{"compound": "rearranged form of bare β-Ga2O3(010)", "system": "recoil ejection of Ga from the surface, kick 50° from the outward normal at a random open azimuth to the Ga atom, which has 4 Ga-O bonds to the surface and lies 0.29 Å below the highest atom, 1.37 nm² cell at 0 K", "method": "r2SCAN molecular dynamics", "remark": "not checked against measurements", "outward kinetic energy left to the Ga once it has escaped (estimated after a recoil of 20.55 eV) [eV]": 0.18, "outward kinetic energy left to the Ga once it has escaped (estimated after a recoil of 22.03 eV) [eV]": 0.91, "outward kinetic energy left to the Ga once it has escaped (estimated after a recoil of 24.84 eV) [eV]": 2.21}
{"compound": "Fe/β-Si3N4(0001) (single adatom, clean surface)", "system": "unreacted adsorbed state", "method": "rev-vdW-DF2", "remark": "the same calculation in r2SCAN+rVV10 missed its lab check; the surface is metastable, as it has a lower form", "binding energy against the free atom (positive if bound) [eV]": 4.61}
{"compound": "the aqueous cleavage of the Al-As bond of AlCl2(H2O)-AsH2 (a cluster model of AlAs) by OH⁻", "system": "3 further explicit waters, etchant at 1 mol/L, hydrolysis", "method": "ωB97M-V/C-PCM//B3LYP-D4", "remark": "this method missed its lab check; the metal has fewer neighbors than in many solids, so may react far more easily than its film; the metal may hold too few waters; ωB97M-V's barriers on metals are below measured ones", "Gibbs energy barrier at 25 °C (largest rise from the reactants or any minimum reached first) [kJ/mol]": 29.1, "log10 of the Eyring rate per bond in s⁻¹ (25 °C, 1 mol/L of etchant)": 7.7}
{"compound": "bixbyite indium oxide", "system": "In-site Tc, charge +2, spin 1, on the In site with 6 O at a mean 2.19 Å, about C2 symmetry, nucleus: In with 6 O at 2.10 to 2.32 Å, 3.87 Å from the atom with the most spin, mean of 2 alike", "method": "hybrid DFT (HSE06)", "remark": "the isotropic part lacks core polarization", "principal ¹¹⁵In hyperfine value (smallest in size) [MHz]": 9.82, "principal ¹¹⁵In hyperfine value (middle in size) [MHz]": 10.1, "principal ¹¹⁵In hyperfine value (largest in size) [MHz]": 11.2}
{"compound": "wurtzite AlN", "space_group": "P63mc", "system": "C on N's site next to Y on Al's site, in its lowest form at each charge", "method": "DFT (r2SCAN)", "remark": "not checked against measurements", "lowest principal value of the elastic dipole (positive if it expands the crystal) (charge 0) [eV]": 13.4, "middle principal value of the elastic dipole (positive if it expands the crystal) (charge 0) [eV]": 24.6, "highest principal value of the elastic dipole (positive if it expands the crystal) (charge 0) [eV]": 24.6}
{"compound": "beta-silicon carbide", "system": "defect pair of C-site B and Si-site B, 3C polytype, charge -1, C3v symmetry, local vibrational mode: the highest of 2, mostly of atoms other than the defect's B and B, in a phonon gap", "method": "HSE06 at r2SCAN's lattice", "remark": "its lab check passed, but had no case like this", "harmonic wavenumber [cm-1]": 734}
{"compound": "diamond (carbon)", "system": "defect pair of a substitutional Si dopant and H in an interstitial position, spin state with total moment 0 μB for defect charge +1 and 1 μB for defect charge 0, metastable form of the defect at charge +1", "method": "DD-r2SCAN", "remark": "the pair isn't bound at some charges", "transition level above valence band (+1/0) [eV]": 1.91, "transition level below conduction band (+1/0) [eV]": 3.68}
{"compound": "amorphous-phase InGaZnO4", "system": "Zn atom (bonded to 4 O; 2.97 Å from the defect) at an O vacancy with one H 2.2 Å away (charge -1; as H on metal; the missing O was bonded to 1 Ga and 2 Zn; the metals nearest to the vacant site are Zn at 1.6 Å, Ga at 1.7 Å, Zn at 1.7 Å, Zn at 2.7 Å and Zn at 3.3 Å)", "method": "DFT (r2SCAN)", "remark": "such values missed their lab check; a learned potential made the glass; it may ionize in a larger cell; metals trap two of the electrons, and in HSE06 such forms are almost never as stable as charge +1", "quadrupole coupling C_Q of ⁶⁷Zn [MHz]": 22.2, "field-gradient asymmetry η": 0.80}
{"compound": "reaction Mo(acac)3* + O* → Mo(CH3C(O)CC(CH3)O)(acac)2* + OH* on Mo(110) precovered with 6.8 O per nm²", "system": "1.75 nm² cell, acac: acetylacetonate", "method": "RPBE//rev-vdW-DF2", "remark": "close to its periodic image, so may depend on the cell's size; the clean surface's cell may differ in width", "energy of the transition state less that on the clean surface, both relative to the gas [eV]": 2.82}
{"compound": "6-layer stack of BN in Ab Bc Ab Ca Ab Bc stacking", "system": "atomic planes listed from the bottom, A/B/C for anions and a/b/c for cations", "method": "rev-vdW-DF2 with spin-orbit coupling", "remark": "not checked against measurements", "valence band maximum relative to the vacuum above (at K) [eV]": -5.814, "share of the valence band maximum on layer 1 from the bottom [%]": 0.00, "share of the valence band maximum on layer 2 from the bottom [%]": 0.00, "share of the valence band maximum on layer 3 from the bottom [%]": 0.00, "share of the valence band maximum on layer 4 from the bottom [%]": 100, "share of the valence band maximum on layer 5 from the bottom [%]": 0.00}
{"compound": "clean rutile TiO2(110)", "system": "ordered monolayer of the thiol C2H6S (R-SH → RS* + H*, R = ethyl, H* on a surface anion)", "method": "BEEF-vdW on rev-vdW-DF2 geometries", "remark": "not checked against measurements; sensitive to the slab's thickness; a small difference, which magnifies errors; at one density or more, protons moved, so the layer isn't quite the equation's product", "reaction energy per added molecule (on going from 2.61 to 3.49 per nm², negative if favourable) [eV]": -0.3}
{"compound": "O diffusion along the coincident-site Ir(111)/Al2O3(0001) heterointerface (Al-terminated α-Al2O3)", "system": "periodic interface cell with 3:1 surface cells, 30° between the lattices, Al2O3 strain -1.1% × -1.1%", "method": "DFT (r2SCAN)", "remark": "this method missed its lab check; an idealized interface; the cell's two interfaces act on each other across the thin layer", "migration barrier of the interstitial O (along [-101]) [eV]": 1.06, "migration barrier of the interstitial O (along [1-21]) [eV]": 1.06}